PBE0-D3(BJ) run on gas-phase reaction RuCp2 + H2O → RuCp(OH) + CpH finished: magnitude of the transition state's imaginary frequency = 1013 cm-1, O-H distance in the transition state (breaking bond) = 1.342 Å, Ru-C distance in the transition state (breaking bond) = 2.953 Å, C-H distance in the transition state (forming bond) = 1.273 Å, Ru-O distance in the transition state (forming bond) = 2.070 Å
r2SCAN+rVV10//rev-vdW-DF2 run on surface reaction Ta(CH3CH(CH2)CH3)F4(ads) → TaF4(ads) + CH3CH(CH2)CH3(ads) on Al-terminated Al3Ta(110) (remark: this method puts whole depositions too far uphill) finished: reaction energy (each species adsorbed separately) = 0.06 eV
DFT (PBEsol) run on w-GaN:Dy with Dy at 16.7% of cation sites, zero stress, single Ga40Dy8N48 SQS, monodomain state (remark: the same calculation in r2SCAN+rVV10 missed its lab check) finished: piezoelectric constant d33 = 7.3 pm/V, piezoelectric constant d31 = -3.3 pm/V, piezoelectric constant d15 = -4.4 pm/V, piezoelectric constant d33,f of a clamped film (along c) = 4.61 pm/V
r2SCAN+rVV10 run on a free-standing (110) film of 7 cation layers cut from monoclinic (P21/c) HfO2, bare (remark: not checked against measurements; the k-mesh can miss a band edge) finished: electron affinity (from the bulk band edge, face with the higher vacuum level) = 1.71 eV, electron affinity (from the bulk band edge, face with the lower vacuum level) = 1.66 eV
r2SCAN-D4/SMD//B3LYP-D4 run on the aqueous cleavage of the Si-N bond of Si(NH2)3-NH2 (a cluster model of silicon nitride) by water (helped by acetic acid), 3 further explicit waters, etchant at 1 mol/L, associative path (remark: this method missed its lab check; ωB97M-V's Si-N barriers are far below those from measured etch rates) finished: Gibbs energy barrier at 25 °C (largest rise from the reactants or any minimum reached first) = 37.1 kJ/mol, log10 of the Eyring rate per bond in s⁻¹ (25 °C, 1 mol/L of etchant) = 6.3
r2SCAN meta-GGA run on Ga2O3 in the amorphous phase, O atom (bonded to 2 Ga; 1.97 Å from the defect) at interstitial H (charge +1; as a hydroxyl; nearest metals Ga at 2.4 Å, Ga at 2.5 Å, Ga at 2.8 Å, Ga at 3.3 Å and Ga at 3.3 Å) (remark: such values missed their lab check; a learned potential made the glass; includes a lasting rearrangement of the glass) finished: quadrupole coupling C_Q of ¹⁷O = -6.75 MHz, field-gradient asymmetry η = 0.46
ωB97M-V/SMD//B3LYP-D4 run on first transition state in the aqueous cleavage of the Si-C bond of Si(OH)3-CH2SiH3 (a cluster model of SiC or SiCO) by OH⁻ with N(CH3)4⁺, 3 further explicit waters, etchant at 1 mol/L, its parts already together, associative path; at this point: Si-O forms finished: Si-C Wiberg bond order (bond to the leaving group) = 0.75, intrinsic atomic orbital charge on the central Si = 1.78 e, intrinsic atomic orbital charge on the leaving C = -1.12 e, Si-O Wiberg bond order (forming bond) = 0.22
r2SCAN + transition-state theory with r2SCAN vibrations run on niobium disilicide (NbSi2) in P6_222, Nb excess of 0.2 at.% (remark: this method missed its lab check on diffusion in compounds; a lower path may exist) finished: Arrhenius activation energy at 300 °C of the net-transport (not tracer) diffusivity of Nb (in the basal plane) = 2.32 eV, log10 of the net-transport (not tracer) diffusivity of Nb in cm²/s at 100 °C (in the basal plane) = -35.9, log10 of the net-transport (not tracer) diffusivity of Nb in cm²/s at 300 °C (in the basal plane) = -24.9, log10 of the net-transport (not tracer) diffusivity of Nb in cm²/s at 400 °C (in the basal plane) = -21.9, prefactor of the net-transport (not tracer) diffusivity of Nb (in the basal plane) = 3e-05 cm²/s, activation volume of the net-transport (not tracer) diffusivity of Nb (in the basal plane) = 0.23 atomic volumes
r2SCAN meta-GGA run on amorphous indium-gallium oxide (3:1 In:Ga), In atom (bonded to 5 O; to 6 O without the defect; 3.58 Å from the defect) at an O vacancy (charge +2; the missing O was bonded to 2 In and 1 Ga; nearest metals In at 2.4 Å, In at 2.5 Å, Ga at 3.0 Å, In at 3.2 Å and Ga at 3.4 Å) (remark: such values missed their lab check, which had only other elements; a learned potential made the glass) finished: quadrupole coupling C_Q of ¹¹⁵In = 221 MHz, field-gradient asymmetry η = 0.32
HSE06 (relaxed in HSE06) run on substitutional N at the O site in amorphous InGaZnO4 quenched at 3 K/ps, first coordination shell of the O site before defect formation: Ga 1.88 Å, Zn 2.02 Å, Zn 2.10 Å, In 2.29 Å (remark: a learned potential made the glass; not checked against measurements, and a related check on crystals missed; one site in one model; includes a lasting rearrangement of the glass) finished: effective correlation energy U = -0.62 eV
transition-state theory on r2SCAN+rVV10 run on W (110), bare, reaction Ru(tmm)(CO)3 → C7H5O3Ru* + H* (by C-H scission; Ru(tmm)(CO)3 = tricarbonyl(trimethylenemethane)ruthenium) at a full inhibitor layer of pyridine (bound by pyridine → C5H4N* + ½ H2; 4.7 per nm²), less one molecule per cell,, at a gas pressure of 10 Pa, in a 1.48 nm² simulation cell (remark: not checked against measurements; assumes that the H is carried off; from a constrained structure, not a true saddle; the inhibitors move aside, over an unknown barrier; the top may be a constrained point on the way into the layer; with estimated vibrations) finished: log10 of the net rate per site in s⁻¹, ignoring competing reactions (150 °C) = -2.8, log10 of the net rate per site in s⁻¹, ignoring competing reactions (250 °C) = -2.9, log10 of the net rate per site in s⁻¹, ignoring competing reactions (350 °C) = -2.9
DFT (PBEsol) run on perovskite CaTiO3 with 4 La for Ca and 4 Ga for Ti in 8 formula units, one quasi-random cell, stress-free, space group P1, pseudocubic axes a ≤ b ≤ c (remark: not checked against measurements) finished: lattice constant a = 3.851 Å, lattice constant b = 3.852 Å, lattice constant c = 3.858 Å, volume per formula unit = 57.24 Å³
ωB97M-V//ωB97X-D3(BJ) run on dissociative ionization of gas-phase AsFBr by electron impact to give AsF⁺ + Br + 2e⁻ (remark: not checked against measurements) finished: thermochemical threshold energy at 0 K = 11.90 eV
ωB97X-D3(BJ) run on gas-phase reaction Ti(N(CH3)2)4 + Si(OH)(NH2)3 → Ti(OSi(NH2)3)(N(CH3)2)3 + HN(CH3)2, second reactant: a molecular model of a silanol on nitride; surface modeled: silicon nitride finished: Ti-N distance (reacting bond in the first reactant) = 1.90 Å, Ti-N Mayer bond order (reacting bond in the first reactant) = 0.96, Hirshfeld charge on the Ti in the first reactant = 0.51 e, H-O distance (reacting bond in the second reactant) = 0.96 Å, H-O Mayer bond order (reacting bond in the second reactant) = 0.94
ωB97M(2)//PBE0-D3(BJ) run on gas-phase reaction Mo(EtCp)(CO)2(NO) + NH3 → Mo(NH2)(CO)2(NO) + EtCpH (remark: not checked against measurements; the saddle lies below the separated products; the barrier from the reactants' complex may be much higher) finished: activation enthalpy at 298 K (one step, from separated reactants) = 178.8 kJ/mol
binary-encounter-Bethe (BEB) theory on Hartree-Fock orbitals with an ωB97M-V threshold run on gaseous SiH2F, name: fluorosilyl radical (remark: not checked against measurements) finished: electron-impact ionization rate coefficient (Maxwellian electrons, kT = 2 eV) = 1.7e-16 m³/s, electron-impact ionization rate coefficient (Maxwellian electrons, kT = 3 eV) = 1.2e-15 m³/s, electron-impact ionization rate coefficient (Maxwellian electrons, kT = 5 eV) = 6.6e-15 m³/s, electron-impact ionization rate coefficient (Maxwellian electrons, kT = 10 eV) = 3.2e-14 m³/s
r2SCAN+rVV10 run on Ru (0001), bare, reaction [C4H8S]H* + RuO4 → [C4H8S]ORuO2(OH)* at a full inhibitor layer of butanethiol (bound by BuSH → C4H9S* + ½ H2; 5.7 per nm²), 1.57 nm² supercell finished: Bader charge of the reacting C atom at the transition state = -0.06 e, Bader charge of the reacting H atom at the transition state = 0.52 e
LAK on r2SCAN geometries run on amorphous In-Ga-Zn oxide (In:Ga:Zn = 2:1:2), Ga atom (bonded to 4 O; 2.65 Å from the defect) at interstitial H (charge +1; as a hydroxyl; nearest metals Ga at 2.3 Å, Zn at 2.5 Å, In at 2.5 Å, Ga at 2.6 Å and Zn at 2.9 Å) (remark: such values missed their lab check; a learned potential made the glass) finished: quadrupole coupling C_Q of ⁷¹Ga = 17.8 MHz
r2SCAN+rVV10 run on (110) surface of molybdenum carrying 0.9 F per nm² on the terrace, etch step *MoF3 + *F → MoF4(g) (the Mo is an adatom, and takes F from the terrace), 1.12 nm² surface cell (remark: not checked against measurements; a structure isn't fully relaxed; the path was followed in a higher electronic state) finished: activation barrier = 0.47 eV, reverse barrier (from the adsorbed products) = 0.45 eV
PBEsol ΔSCF on r2SCAN+rVV10 geometries run on (100)-oriented Si0.5Ge0.5 with a bare surface (tilted dimers, p(2×2) superstructure), C atom (in C3H9Si; bonded to 3 H and Si; one of 3 alike) of reacted SiMe3Cl (split into C3H9Si (on Ge) and Cl (on Si)), at a coverage of 0.82/nm² (remark: not checked against measurements; one random arrangement of the alloy; other products may be lower) finished: core-level C 1s binding-energy shift (relative to C bonded to 3 H and Si in gaseous SiMe3Cl) = -1.25 eV
r2SCAN on r2SCAN+rVV10 geometries run on bare NiAl (110) substrate, intact adsorbed COS, at a coverage of 1.08/nm² (remark: at best metastable, as a reacted form is lower) finished: work function with the adsorbate = 5.01 eV
rev-vdW-DF2 run on reaction SiCl3CH2CHCH2* → CH2CHCH2* + SiCl3* on Ni-terminated δ-Ni2Si(100) (axes b < a < c) finished: C-Si distance in the transition state (breaking bond) = 2.44 Å, magnitude of the transition state's imaginary frequency (rigid slab) = 247 cm-1, net Bader charge on the adsorbate in the transition state = -0.49 e, zero-point correction to the forward barrier = -0.06 eV
r2SCAN+rVV10 run on CH4 adsorbed on Si(110), with one H on each top Si atom, coverage 0.80 per nm², intact finished: deformation energy of the surface = 0.00 eV, deformation energy of the adsorbate = 0.00 eV, interaction energy of the deformed adsorbate and surface = -0.10 eV, nonlocal dispersion term of the adsorption energy = -0.07 eV, zero-point energy change on adsorption = 0.02 eV, highest harmonic wavenumber of the adsorbate = 3145 cm-1
ωB97M-V without VV10//ωB97X-D3(BJ) run on gaseous [Al(NMe2)3]2, name: tris(dimethylamido)aluminium dimer finished: dipole moment = 0.88 D